{"compound": "interstitial H in amorphous Ga-Zn oxide (Ga:Zn = 1:2)", "system": "156-atom sample no. 4, Fermi level at the conduction band minimum, against ½H2", "method": "HSE06 (relaxed in HSE06)", "remark": "a learned potential made the glass; the activation energy is too high, to judge by measurements", "E_f + E_m (lowest formation energy, long-range migration barrier), q = +1 [eV]": 0.71}
{"compound": "an O vacancy in amorphous InGaZnO4 of low density (5.24 g/cm³)", "system": "mean over samples, Fermi level at the conduction band minimum, against ½O2", "method": "HSE06 (relaxed in HSE06)", "remark": "a learned potential made the glass; not checked against measurements", "E_f + E_m (lowest formation energy, long-range migration barrier), q = +2 [eV]": 4.15}
{"compound": "an O vacancy in amorphous In-Ga-Zn oxide (In:Ga:Zn = 1:3:2)", "system": "168-atom sample no. 1, Fermi level at the conduction band minimum, against ½O2", "method": "DD-PBE0", "remark": "a learned potential made the glass; not checked against measurements; corrected for the glass's own relaxation", "E_f + E_m (lowest formation energy, long-range migration barrier), q = +2 [eV]": 5.34}
{"compound": "oxygen vacancy in 10:1:1 amorphous In-Ga-Zn oxide (In:Ga:Zn cation ratio)", "system": "177-atom sample no. 4, Fermi level at the conduction band minimum, against ½O2", "method": "HISS", "remark": "a learned potential made the glass; not checked against measurements; a lower path may be missing", "E_f + E_m (lowest formation energy, long-range migration barrier), q = +2 [eV]": 3.36}
{"compound": "interstitial H in amorphous In-Ga-Zn oxide (In:Ga:Zn = 1:2:1)", "system": "171-atom sample no. 3, Fermi level at the conduction band minimum, against ½H2", "method": "DFT (r2SCAN)", "remark": "a learned potential made the glass; the activation energy is too high, to judge by measurements", "E_f + E_m (lowest formation energy, long-range migration barrier), q = +1 [eV]": 0.42}
{"compound": "oxygen vacancy in 3:1:1 amorphous In-Ga-Zn oxide (In:Ga:Zn cation ratio)", "system": "168-atom sample no. 6, Fermi level at the conduction band minimum, against ½O2", "method": "HISS", "remark": "a learned potential made the glass; not checked against measurements", "E_f + E_m (lowest formation energy, long-range migration barrier), q = +2 [eV]": 4.35}
{"compound": "oxygen vacancy in 2:3:1 amorphous In-Ga-Zn oxide (In:Ga:Zn cation ratio)", "system": "174-atom sample no. 2, Fermi level at the conduction band minimum, against ½O2", "method": "HISS", "remark": "a learned potential made the glass; not checked against measurements; the highest saddle's energy is only estimated; corrected for the glass's own relaxation", "E_f + E_m (lowest formation energy, long-range migration barrier), q = +2 [eV]": 4.81}
{"compound": "oxygen vacancy in 3:2:1 amorphous In-Ga-Zn oxide (In:Ga:Zn cation ratio)", "system": "mean over samples, Fermi level at the conduction band minimum, against ½O2", "method": "HSE06 (relaxed in HSE06)", "remark": "a learned potential made the glass; not checked against measurements", "E_f + E_m (lowest formation energy, long-range migration barrier), q = +2 [eV]": 3.39}